DFT results

Within r2SCAN+U, MnF3 in Pm-3m is found to have a manganese 3d density of states at the Fermi energy per eV per manganese atom of 0.32 and a fluorine 2p density of states at the Fermi energy per eV per fluorine atom of 0.053.